Calculated properties

Calculations on the reaction O-MoCl4* + BH3 → O-MoHCl3* + BH2Cl (ligand swap with a co-reactant; following O-H* + MoCl5 → O-MoCl4* + HCl; the grafted Mo is bonded to one O of the surface) on silanol-terminated SiO2(101) in the α-cristobalite structure, αOH = 4.9 OH/nm² (single silanols only) (1.63 nm² cell) with transition-state theory on HSE06-D3(BJ)//r2SCAN+rVV10 with a CCSD(T) cluster correction (remark: not checked against measurements; the products lie above the transition state) yield a log₁₀ of the first-order rate constant for reaction from the adsorbed state, in s⁻¹, at 100 °C of 7.2, a log₁₀ of the first-order rate constant for reaction from the adsorbed state, in s⁻¹, at 200 °C of 8.6, a log₁₀ of the first-order rate constant for reaction from the adsorbed state, in s⁻¹, at 300 °C of 9.5 and a log₁₀ of the first-order rate constant for reaction from the adsorbed state, in s⁻¹, at 400 °C of 10.2.

With PBE0-D3(BJ)/SMD//B3LYP-D4 with no outer waters, we obtain for the aqueous conversion of [Fe(C3H3O4)(H2O)5]²⁺ (octahedral, sextet, ligand bound by 1 carboxyl O, protonated at carboxyl O) to [Fe(C3H3O4)(H2O)4]²⁺ (octahedral, sextet, ligand bound by 2 carboxyl O, protonated at carboxyl O) (balanced by liquid water; ligand, in any protonation state: malonate) (remark: not checked against measurements) a ΔG⦵ at 25 °C of -0.2 kJ/mol.

Calculations on NC(O)O(a) → NCO(a) + O(a) on the Cu(111) facet with rev-vdW-DF2 (remark: this method missed its lab check) yield an activation energy (Ea) relative to the adsorbed reactant state of 0.26 eV.

Calculations on C in an interstitial position (C(i)) in cristobalite-like GeSe2 in I-42d, #122 with r2SCAN+rVV10 with HSE06 band edges (remark: a lower state may be missing) yield a ZPL energy for hole capture by the -1 charge state of 1.85 eV, a reorganization energy for hole capture by the q = -1 defect of 0.27 eV, an average phonon energy ⟨ħω⟩ for hole trapping at a defect of charge -1 of 55 meV, a classical activation energy for non-radiative capture of a hole by the defect with charge -1 of 2.27 eV and a PL band width W(300 K) for hole capture by the -1 state of 0.33 eV.

With rev-vdW-DF2 on r2SCAN+rVV10 geometries, we obtain for the reaction Si-O + H2O → Si-OH + H-O of one molecule with one Si-O bond in CaMgSi2O6 in non-crystalline form (lowest found in a search over such bonds) (remark: the same calculation in r2SCAN+rVV10 missed its lab check on reaction energies; a learned potential made the glass; the search is unsure in glasses with a metal) an energy of reaction from the separated gas molecule and glass, negative when energetically favored of -0.82 eV.

With ωB97M-V//ωB97X-D3(BJ), we obtain for the gas-phase reaction PF2Cl⁻ → PF2⁻ + Cl (remark: not checked against measurements) a reaction energy for dissociation at 0 K of 3.55 eV.

Calculations on an O atom (bonded to 2 In, 1 Ga and 1 Zn at 1.86 to 2.30 Å) in amorphous InGaZnO_x (In/Ga/Zn molar ratio 2/3/1) (defect-free, quenched sample 1) with r2SCAN with semicore states (remark: such values missed their lab check; a learned potential made the glass) yield a NQCC C_Q for ¹⁷O of -1.28 MHz.

With ωB97M-V//ωB97X-D3(BJ), we obtain for C⁺ fragment ion production via e⁻ + C2F → CF + C⁺ + 2e⁻ in the gas phase (parent molecule: fluoroethynyl radical) (remark: not checked against measurements) a thermochemical threshold Eth(0 K) of 16.57 eV.